Computed values

Task: estimate the r²SCAN result for AuCu2I2Br2 in Cmm2.
Answer: D(E) averaged from about 0.4 eV below to about 0.4 eV above EF 0.785 states/eV per atom

Task: estimate the HSE result for a neutral v_Ir center in Sr2IrZn in R3m (28 atoms per supercell).
Answer: D(E) averaged from about 0.4 eV below to about 0.4 eV above EF 0.502 states/eV per atom